First-principles data

Sr4TaSbN2O6 [#38]; hybrid DFT (HSE06); ΔH_mix relative to Sr2TaNO3 (Cmcm) and Sr2SbNO3 (Cmcm): -28.25 meV/atom